According to DFT-r2SCAN, monoclinic Nb6W (C2/m, no. 12) has an average of the 8 shortest interatomic distances from the W site of 2.802 Å.